Computed values

Crystal, Method, Result
a Σ11(113) grain boundary in Rh with F in hole 1, PET-MAD (a learned potential), segregation energy per defect -1.43 eV; boundary energy -1.48 J/m²; excess volume 0.974 Å
Σ13(510) Cu grain boundary with S substituted at both the loose and tight sites, PET-MAD (a learned potential), segregation energy per defect -0.749 eV; excess volume 1.21 Å
Σ3(110) twist grain boundary in Mo with S substituted at both the loose site and the tight site, DFT (r2SCAN), segregation energy per defect -1.38 eV; boundary energy -1.39 J/m²; excess volume 1.21 Å; specific resistance 1.006 fΩ m²
Σ = 17 (410) CSL boundary in copper whose large-volume site is occupied by a substitutional oxygen impurity, DFT (r2SCAN), segregation energy per defect -0.951 eV; boundary energy 0.402 J/m²; excess volume 0.924 Å; specific resistance 0.8262 fΩ m²
C-decorated Σ9(114) GB of Mo (interstitial position 1), PET-MAD (a learned potential), segregation energy per defect -2.32 eV; boundary energy 0.0875 J/m²; excess volume 0.363 Å
Σ7 twist (0001) grain boundary in Ru with S in hole 1 and S in hole 2 and S for its roomy atom and S for its tight atom, PET-MAD (a learned potential), segregation energy per defect -0.539 eV; boundary energy 0.314 J/m²; excess volume 1.31 Å
(20-21) grain boundary of ruthenium whose interstitial holes 1 and 3 are both filled by O, "PET-MAD (a learned potential, grain ang: 16, relaxed ang: 12)", segregation energy per defect -1.29 eV; boundary energy -0.905 J/m²; excess volume 0.618 Å
C-doped Ru (11-21) GB (interstitial site 1), PET-MAD (a learned potential), segregation energy per defect -0.277 eV; boundary energy 0.47 J/m²; excess volume 0.305 Å